1. Ag3Ga2Sn (Cmcm): r2SCAN reflectance at 450 nm 71 %, reflectance at 550 nm 76 %, reflectance at 633 nm 79 %, reflectance at 650 nm 78 %